Hartree-Fock gives KSe (dipotassium diselenide) (P6$_{3}$/mmc) an atomic volume of 39.2 Å^3/atom.